DFT (r2SCAN) run on Sn2PbSiO8 (C2/m) finished: CBM effective mass = 0.22 m0
DFT (r2SCAN) run on HfAg2 (P6/mmm, #191) finished: electron-phonon resistivity at 300 K = 20 micro-ohm cm
DFT (r2SCAN) run on YRuIrGa2 (I-4m2, #119) finished: density of states N(E) averaged over approximately E_F ± 0.2 eV = 0.313 states/eV per atom, intraband plasma frequency ω_p (isotropic average) = 2.333 eV, ab-plane unscreened plasma frequency = 2.530 eV, c-axis Drude plasma frequency = 1.878 eV, ⟨ρλ⟩ (orientational average) = 37.71 10⁻¹⁶ Ω m², in-plane ρ_0 × λ (⊥ c) = 31.57 10⁻¹⁶ Ω m²
DFT (r2SCAN) run on InAl3P2SbAs (Amm2, #38) finished: maximum first-shell bond length around indium = 2.694 Å